Calculated properties

formula & system & functional & remark & adsorption-induced vacuum level shift ΔE$_{vac}$ (relative to the surface without adsorbate) [eV] \\
\hline
α-cristobalite SiO$_{2}$ (101) with silanol number α$_{OH}$ = 4.9 nm⁻² (single silanols) & adsorbed product of the step O-Hf(NEtMe)3* + H2Se → O-Hf(NEtMe)2(SeH)* + HNEtMe (earlier: Hf(NEtMe)4 binds at O-H and loses NEtMe as HNEtMe), adsorption density 0.61 nm⁻² & r2SCAN on r2SCAN+rVV10 geometries & the product may have lower forms & -0.12 \\